{"formula": "ferroelectric orthorhombic hafnium dioxide", "case": "tantalum-for-hafnium substitution adjacent to a lanthanum-for-hafnium substitution, charge -1, spin 1/2, about C1 symmetry, nucleus: Hf with 7 O at 2.03 to 2.27 Å, 3.43 Å from the atom with the most spin", "xc": "HSE", "remark": "the electron may be partly the host's own", "net spin on the atom (in its Voronoi cell) [electrons]": 0.001, "net d spin on the atom (in its PAW sphere) [electrons]": 0.001}
{"formula": "amorphous SiO2 with 4.1 OH per nm²", "case": "band of the Hf-O stretch of OH bonded to Hf (one mode per cell) at the reacting site after the step (O)2Hf(NEtMe)2* + H2O → (O)2Hf(NEtMe)(OH)* + HNEtMe (earlier: Hf(NEtMe)4 binds at O-H and loses NEtMe as HNEtMe, then the grafted group loses NEtMe as HNEtMe to another O-H), 1.5 nm² cell", "xc": "rev-vdW-DF2", "remark": "not checked against measurements; one small patch, and a learned potential made the glass; the product may have lower forms; less sure, as it couples to atoms that were held", "infrared intensity (per cell, field normal to the surface) [km/mol]": 3.4}